{"compound": "orthorhombic Sr4SiGeO8", "space_group": "F222, #22", "system": "shear strain of +2.25% between the [100] and [001] directions", "method": "HSE", "calculated smallest direct gap [eV]": 5.482, "ΔE vs. the undeformed cell [meV per atom]": 0.780, "τ_shear [GPa]": 0.711}